Simulation summary

Formula; Symmetry; Case; Theory; Remark; Common logarithm of the vacancy content per matrix atom that puts half of the S in S–vacancy complexes at 100 °C; Common logarithm of the vacancy content per matrix atom that puts half of the S in S–vacancy complexes at 400 °C; Common logarithm of the vacancy content per matrix atom that puts half of the S in S–vacancy complexes at 800 °C
tungsten carbide; P-6m2; bound S–vacancy pair, with the vacancy on the W site,; PBEsol on rescaled r2SCAN geometries; not checked against measurements; -79.4; -44.3; -28.0